monoclinic Na<sub>2</sub>YScTe<sub>4</sub> (P2/m, monoclinic)
functional: r2SCAN+rVV10
electron density of states mass: 1.3 m_e
effective density of conduction states at 300 K: 3.8e+19 per cm³
distance to the next conduction band: 0.01 eV
hole mass: 0.50 m_e
hole density of states mass: 0.90 m_e
effective density of valence states at 300 K: 2.2e+19 per cm³

monoclinic KIn<sub>5</sub>Te<sub>8</sub> (C2/m, monoclinic)
functional: r2SCAN+rVV10
mean Bader basin volume (K): 24.4 Å³
mean Bader basin volume (In): 21.5 Å³
mean Bader basin volume (Te): 43.3 Å³

HfZrIr2As2 (Pm)
functional: DFT-HSE06
theoretical band gap: 0.61 eV

orthorhombic Ag<sub>8</sub>SiS<sub>6</sub>
functional: r2SCAN + spin-orbit coupling
valence spin splitting: 0.00 meV
valence spin splitting coefficient α: 0.10 eV Å
conduction spin splitting: 0.00 meV

tetragonal K<sub>2</sub>InGaO<sub>4</sub> (I-4, tetragonal)
functional: DFT-r2SCAN
hole mass (in the ab plane): 4.0 m_e
hole mass (along c): 1.6 m_e

κ-Hf<sub>9</sub>Mo<sub>4</sub>Co
functional: DFT-r2SCAN
mean Bader charge (Hf): 0.84 e
mean Bader charge (Mo): -1.30 e
mean Bader charge (Co): -2.39 e

tetragonal Ba<sub>2</sub>Ag<sub>3</sub>Ga<sub>4</sub>Sn (P-4m2, tetragonal)
functional: DFT-r2SCAN
remark: metallic, and in good metals electrons carry most of the heat
bulk over shear modulus: 2.25
longitudinal sound speed: 3.55 km/s
transverse sound speed: 1.88 km/s
mean sound speed: 2.10 km/s
Debye temperature: 217 K
minimum lattice thermal conductivity: 0.49 W/(m K)

tetragonal Y<sub>2</sub>MgAg<sub>4</sub>Al<sub>3</sub> (P-4m2, tetragonal)
functional: DFT-r2SCAN
states at the Fermi level: 0.61 per eV per atom

monoclinic Rb<sub>2</sub>SrUS<sub>4</sub> (P2/m, monoclinic)
functional: r2SCAN+rVV10
nearest neighbours (U–S): 2.68 Å
nearest neighbours (Sr–S): 2.96 Å
nearest neighbours (Rb–S): 3.25 Å

orthorhombic NiPtSi (Pnma, orthorhombic)
functional: DFT-r2SCAN
reflectance (450 nm): 47 %
reflectance (550 nm): 58 %
reflectance (633 nm): 64 %
reflectance (650 nm): 65 %

ScAuSi (P63mc)
functional: DFT-r2SCAN
states at Fermi level with spin-orbit coupling: 0.14 per eV per atom

BaPd5Al2 (Immm)
functional: DFT-r2SCAN
permittivity at 633 nm (ε1): -2.3
permittivity at 633 nm (ε2): 21